DFT results

rhombohedral ScAl₇O₁₂ (R-3, #148) by r2SCAN meta-GGA → magnetic moment per atom 0.0 Bohr magnetons per atom
hexagonal Pr₃Y₂Pt₃ (P6₃/mcm, #193) by r2SCAN meta-GGA (remark: 4f moments left out) → magnetic moment per atom 0.0 Bohr magnetons per atom